Computed values

According to PBEsol on HSE06 geometries, an N vacancy (charge +1; 2.3 Å into the amorphous Si3N4 from the interface at the N face (000-1) of Al0.25Ga0.75N; nearest its centre are H at 1.3 Å, N at 1.6 Å and Si at 1.8 Å) in a stack of polar-oriented Al0.25Ga0.75N with Si3N4 overlayers (remark: atoms' shifts narrowly missed their lab check; one small model of the interface; includes a wider rearrangement of the stack; a bond of the stack has broken; a lower structure may be missing) has an initial-state N 1s binding-energy shift caused by the defect (one atom 3.6 Å from the defect's centre, the 2nd highest in value of 3 sorts there) of 0.19 eV and an initial-state N 1s binding-energy shift caused by the defect (one atom 3.6 Å from the defect's centre, the highest in value of 3 sorts there) of 1.65 eV.
At the PBEsol on HSE06 geometries level, interstitial H (charge +1; 5.2 Å into the GaN from the interface at the N face (000-1) of GaN; nearest its centre are H at 0.0 Å, N at 1.0 Å and Ga at 1.9 Å) in a stack of polar-oriented GaN with Si3N4 overlayers (remark: atoms' shifts narrowly missed their lab check; one small model of the interface) shows an initial-state N 1s binding-energy shift caused by the defect (one atom 2.9 Å from the defect's centre) of 0.61 eV, an initial-state N 1s binding-energy shift caused by the defect (one atom 3.0 Å from the defect's centre) of 0.35 eV, an initial-state N 1s binding-energy shift caused by the defect (one atom 3.1 Å from the defect's centre) of 0.35 eV, an initial-state Ga 2p binding-energy shift caused by the defect (mean over 2 atoms 3.2 Å from the defect's centre) of 0.40 eV, an initial-state N 1s binding-energy shift caused by the defect (one atom 3.2 Å from the defect's centre) of 0.36 eV and an initial-state N 1s binding-energy shift caused by the defect (one atom 3.3 Å from the defect's centre) of 0.35 eV.
At the PBEsol on HSE06 geometries level, a Si dangling bond (backed by three N) with B in place of the Si (charge 0; 6.6 Å into the amorphous Si3N4 from the interface; nearest its centre are B at 0.0 Å, N at 1.5 Å and N at 1.5 Å) in a stack of SiO2 on Si3N4 (remark: atoms' shifts narrowly missed their lab check; one small model of the interface) shows an initial-state N 1s binding-energy shift caused by the defect (one atom 3.5 Å from the defect's centre) of 0.04 eV.
According to PBEsol on HSE06 geometries, interstitial H (charge +1; 5.4 Å into the Al0.25Ga0.75N from the interface at the N face (000-1) of Al0.25Ga0.75N; nearest its centre are H at 0.0 Å, N at 1.0 Å and Ga at 1.9 Å) in a stack of Al2O3 on (0001)-oriented Al0.25Ga0.75N (remark: atoms' shifts narrowly missed their lab check; one small model of the interface; the glass has partly ordered) has an initial-state N 1s binding-energy shift caused by the defect (one atom 3.0 Å from the defect's centre, the lower in value of 2 sorts there) of 0.35 eV, an initial-state N 1s binding-energy shift caused by the defect (one atom 3.0 Å from the defect's centre, the higher in value of 2 sorts there) of 0.65 eV, an initial-state N 1s binding-energy shift caused by the defect (one atom 3.1 Å from the defect's centre) of 0.37 eV, an initial-state Ga 2p binding-energy shift caused by the defect (mean over 2 atoms 3.2 Å from the defect's centre) of 0.40 eV, an initial-state N 1s binding-energy shift caused by the defect (one atom 3.2 Å from the defect's centre) of 0.34 eV and an initial-state N 1s binding-energy shift caused by the defect (one atom 3.3 Å from the defect's centre) of 0.36 eV.
At the PBEsol on HSE06 geometries level, interstitial H (charge +1; at the interface; nearest its centre are H at 0.0 Å, N at 1.0 Å and O at 2.3 Å) in a stack of (11-20) 4H-SiC with a nitrided SiO2 dielectric (remark: atoms' shifts narrowly missed their lab check; one small model of the interface) shows an initial-state N 1s binding-energy shift caused by the defect (one atom 1.0 Å from the defect's centre) of 2.47 eV, an initial-state O 1s binding-energy shift caused by the defect (one atom 2.3 Å from the defect's centre) of 0.79 eV, an initial-state Si 2p binding-energy shift caused by the defect (mean over 2 atoms 2.4 Å from the defect's centre, the lower in value of 2 sorts there) of 0.87 eV, an initial-state Si 2p binding-energy shift caused by the defect (one atom 2.4 Å from the defect's centre, the higher in value of 2 sorts there) of 1.02 eV, an initial-state O 1s binding-energy shift caused by the defect (one atom 2.8 Å from the defect's centre) of 0.52 eV and an initial-state O 1s binding-energy shift caused by the defect (one atom 2.9 Å from the defect's centre) of 0.54 eV.